{"compound": "bare (10-10) surface of GaN", "system": "ordered monolayer of the phosphonic acid C6H6F9O3P (R-PO(OH)2 → RPO3H* + H*, R = 1H,1H,2H,2H-perfluorohexyl, H* on a surface anion), 3.04 molecules/nm², 1 per cell", "method": "r2SCAN+rVV10 on rev-vdW-DF2 geometries", "remark": "not checked against measurements; protons moved, so the layer isn't quite the equation's product", "reaction energy per molecule (from the uncoated surface and the gas, negative if favourable) [eV]": -6.08}
{"compound": "gas-phase abstraction Cu(P(CH3)3)(acac) + CH3 → Cu(P(CH2)(CH3)2)(acac) + CH4", "system": "acac: acetylacetonate", "method": "transition-state theory with Eckart tunneling on r2SCAN-D4//ωB97X-D3(BJ)", "remark": "not checked against measurements", "log10 of the rate constant in cm³ molecule⁻¹ s⁻¹ (100 °C, high-pressure limit)": -17.4, "log10 of the rate constant in cm³ molecule⁻¹ s⁻¹ (200 °C, high-pressure limit)": -16.7, "log10 of the rate constant in cm³ molecule⁻¹ s⁻¹ (300 °C, high-pressure limit)": -16.2, "log10 of the rate constant in cm³ molecule⁻¹ s⁻¹ (400 °C, high-pressure limit)": -15.8}
{"compound": "saddle point for F migration into the Cu(110) surface", "system": "1.8 F atoms/nm², between the most stable surface site and the most stable site 2.15–4.3 Å below the surface", "method": "rev-vdW-DF2", "remark": "a whole plane shifted sideways, so it may depend on the slab's size; the saddle leads to a state with a displaced host atom", "largest displacement of a host atom [Å]": 1.44, "strain energy of the host lattice [eV]": 2.14}
{"compound": "hafnium zirconate", "space_group": "Pc, no. 7", "system": "Mg_Hf–V_O complex, O site, 2 Hf + 1 Zr neighbours at a mean 2.11 Å, net moment 0 μB at charge 0 and 1 μB at charge -1", "method": "r²SCAN", "remark": "this method missed its lab check", "transition level above valence band (0/-1) [eV]": 3.61, "transition level below conduction band (0/-1) [eV]": 0.86}
{"compound": "o-hafnium(IV) oxide", "space_group": "Pca21, no. 29", "system": "C_O–La_Hf complex, lowest-energy configuration for each charge state", "method": "HSE", "remark": "the supercell may bias an open shell's anisotropy; a charge isn't stable at this strain; not checked against measurements", "change in formation energy at +2% biaxial strain in the (001) plane (charge 0) [meV]": -501, "change in formation energy at +1% strain under uniaxial stress along [100] (charge 0) [meV]": -135}
{"compound": "H-containing amorphous SiBCN (8 at.% H, simulated as Si28B24N54C8H10)", "system": "reaction Si-C + CH3OH → Si-OCH3 + H-C of one molecule with one Si-C bond, at one 1.77 Å bond picked for a low product, with the attacked Si bonded to 2 N and 1 C, and the leaving C to 1 B and 2 Si at angles of 110° and 117° to the bond, before the molecule comes", "method": "r2SCAN+rVV10", "remark": "the glass is a bond-switching model", "Bader charge of the attacked Si [e]": 2.78, "Bader charge of the leaving C [e]": -2.62}
{"compound": "Si dangling bond (backed by three C) with N in place of the Si near the interface of SiO2 on the polar faces of 4H-SiC (model 3)", "system": "0.7 Å into the 4H-SiC from its (0001) silicon-face interface with SiO2 (interface 1)", "method": "HSE", "remark": "one site in one model", "net spin moment (charge state -1) [μB]": 1, "length of the N atom's shortest bond, to C (charge state -1) [Å]": 1.491, "intrinsic atomic orbital (IAO) charge of the N atom (charge state -1) [e]": -0.34, "largest Hirshfeld spin of one atom, on N (charge state -1) [μB]": 0.52}
{"compound": "HF-mediated hydrolytic cleavage of the Si–F bond of Si(OH)F2-F in water", "system": "3 additional explicit H₂O, etchant at 1 mol L⁻¹, associative reaction path", "method": "ωB97M-V/SMD//B3LYP-D4", "remark": "this method missed its lab check", "Gibbs energy of the reactant complex relative to the separated reactants (25 °C) [kJ/mol]": 21.6, "Gibbs energy of the first transition state relative to the separated reactants (Si-O forms, 25 °C) [kJ/mol]": 30.9}